DFT results

r2SCAN meta-GGA predicts that tetragonal potassium gallium telluride KGaTe2 (I4/mcm) (temperature: 300) has a r2SCAN Boltzmann-transport lattice thermal conductivity κl along the best-conducting direction at 300 K of 3.47 W m-1 K-1, a direction-averaged phonon thermal conductivity of the isotopically pure crystal at 300 K from the Boltzmann transport equation with r2SCAN of 1.77 W m-1 K-1, a proportion of heat-carrying phonon scattering due to four-phonon interactions in an r2SCAN BTE calculation at 300 K of 16.0 %, a phonon mean free path at which the normalized cumulative κL reaches 0.5 (BTE with r2SCAN, T = 300 K) of 13.2 nm, a lattice thermal conductivity along the a axis at 300 K from the Boltzmann transport equation with r2SCAN of 0.86 W m-1 K-1 and a component of the lattice thermal conductivity tensor along b at 300 K (DFT-r2SCAN, BTE) of 0.86 W m-1 K-1.